Simulation summary

## (101)-oriented alpha-cristobalite SiO2 with 4.9 Q3 Si-OH surface sites per nm², band of the O-H stretch of weakly hydrogen-bonded OH bonded to Si (the lower in wavenumber of 2 such; one mode per cell) at the reacting site before the step Hf-O-H* + TiCl4 → Hf-O-TiCl3* + HCl (earlier: HfCl4 binds at O-H and loses Cl as HCl, then H2O replaces the grafted group's Cl with OH, releasing HCl (three times)), in-plane cell area of 1.6 nm²
GGA-PBEsol results
remark: not checked against measurements; rough, from few k-points
per-cell infrared absorption intensity summed over x and y in the surface plane: 520 km/mol